First-principles data

a film of cubic YH<sub>2</sub>(111) on hexagonal AlN(0001)A, lattice match 2 was studied in r²SCAN+rVV10 (remark: this method failed a lab check: work of separation), where its work of separation equals 2.32 J m⁻². Within r²SCAN, the CdSe(0001)–Ti<sub>3</sub>SiC<sub>2</sub> interface is found to have a specific interfacial energy of -1.13 J m⁻². a film of cubic NaBr(100) on rhombohedral GeTe(11-20) was studied in r²SCAN+rVV10, where its work of separation equals 0.275 J m⁻², its smallest cross-interface atomic separation equals 3.27 Å and its interface dipole barrier equals -0.135 eV. Within r²SCAN+rVV10, a film of cubic ZnGa<sub>2</sub>O<sub>4</sub>(110) on orthorhombic CaZrO<sub>3</sub>(001) is found to have a work of separation of 2.34 J m⁻², a smallest cross-interface atomic separation of 1.84 Å and an interface dipole barrier of 1.47 eV. Within r²SCAN+rVV10 with HSE06 band edges, an orthorhombic CaSnO<sub>3</sub>(001)/tetragonal CuInSe<sub>2</sub>(110) junction is found to have a valence band offset of the film with respect to the substrate of -2.82 eV and a conduction band offset of the film with respect to the substrate of 0.651 eV. Within r²SCAN+rVV10, Fm-3m Al(111) on F-43m ZnTe(110) (remark: this method failed a lab check: work of separation) is found to have a work of separation of 0.477 J m⁻². Within r²SCAN+rVV10 with HSE06 band edges, C2/m Ni3Sn4(100) on Fddd InOF(100) (remark: this method failed a lab check: a barrier's change between two metals on one substrate) is found to have an electron injection barrier of 0.0165 eV and a hole injection barrier of 3.13 eV. Within r²SCAN with HSE06 band edges, the BeTe(001)–Os interface (remark: this method failed a lab check: a barrier's change between two contacts on one III–V crystal; this method failed a lab check: a barrier's change between two nitrides or other such compounds on Si or Ge) is found to have an electron injection barrier of 2.20 eV and a hole injection barrier of 0.203 eV. Within r²SCAN, rhombohedral CaZnHf<sub>2</sub>O<sub>6</sub> (R-3, rhombohedral) (partner: Ru(0001)) is found to have a work of adhesion W<sub>ad</sub> on Ru(0001) (r2SCAN) of 0.67 J m⁻² and a wetting ratio with the ruthenium (0001) surface calculated using the r²SCAN meta-GGA of 0.12. Fd-3m ZrMo2(111) on P42/mnm MgSb2O6(101) was studied in r²SCAN+rVV10, where its smallest cross-interface atomic separation equals 2.00 Å and its interface dipole barrier equals -1.59 eV. Within r²SCAN+rVV10, a film of orthorhombic BaZnF<sub>4</sub>(010) on hexagonal InGaO<sub>3</sub>(11-20) is found to have a work of separation of 0.777 J m⁻², a smallest cross-interface atomic separation of 2.16 Å and an interface dipole barrier of -0.141 eV. Within r²SCAN+rVV10, a film of cubic MgAl<sub>2</sub>O<sub>4</sub>(110) on cubic GeTe(110), lattice match 2 is found to have a work of separation of 0.907 J m⁻², a smallest cross-interface atomic separation of 1.87 Å and an interface dipole barrier of 0.177 eV. a film of rhombohedral Ga<sub>2</sub>O<sub>3</sub>(0001) on rhombohedral ZnGeO<sub>3</sub>(0001) was studied in r²SCAN+rVV10, where its work of separation equals 2.09 J m⁻², its smallest cross-interface atomic separation equals 2.14 Å and its interface dipole barrier equals 0.608 eV. Within r²SCAN+rVV10 with HSE06 band edges, a cubic NaCl(100)/tetragonal AgGaS<sub>2</sub>(110) junction, lattice match 2 is found to have a valence band offset of the film with respect to the substrate of -2.18 eV and a conduction band offset of the film with respect to the substrate of 2.24 eV. a film of cubic PbS(100) on cubic CdS(100) was studied in r²SCAN+rVV10, where its work of separation equals 0.645 J m⁻², its smallest cross-interface atomic separation equals 2.64 Å and its interface dipole barrier equals -0.385 eV. orthorhombic Zn<sub>2</sub>GaTaN<sub>4</sub> (Pmn2<sub>1</sub>, orthorhombic) was studied in r²SCAN, where its shear modulus equals 72 GPa and its Young's modulus equals 191 GPa.